| Crystal | Symmetry | Method | Result |
|---|---|---|---|
| Bi₂Ta₃Te₅ | I4̄3m, no. 217 | HSE06 hybrid DFT | calculated smallest direct band-gap energy E_g,dir 1.26 eV |
| BaTh2GeNb2O12 | C2/c | r2SCAN meta-GGA | D_calc 7.02 g/cm^3; energy relative to competing phases 44 meV per atom; E_coh 6.82 eV/atom |
| Zn₂BiSb₃ | P2₁/c, no. 14 | r2SCAN meta-GGA | a-axis lattice thermal conductivity at 300 K (r2SCAN, phonon BTE) 4.30 W m⁻¹ K⁻¹; κ_ph(300 K) parallel to b from the Peierls–Boltzmann equation at the r²SCAN level 4.22 W m⁻¹ K⁻¹; lattice thermal conductivity κ_L in the c direction at 300 K from the phonon BTE with the r2SCAN functional 6.32 W m⁻¹ K⁻¹; r2SCAN BTE mean free path Λ_50 at 50% thermal conductivity accumulation at 300 K 164.1 nm; lattice contribution to the thermal conductivity at 300 K (directional average, single isotope per element, r2SCAN + BTE) 4.95 W m⁻¹ K⁻¹; 4ph scattering rate Γ_4ph normalised by the total rate for heat-carrying modes at 300 K (BTE with r2SCAN force constants) 11.6 % |
| BaLaMgTaO₆ | C2/m, no. 12 | r2SCAN meta-GGA | D_calc 7.31 g/cm^3; energy relative to competing phases 0 meV per atom; E_coh 6.66 eV/atom |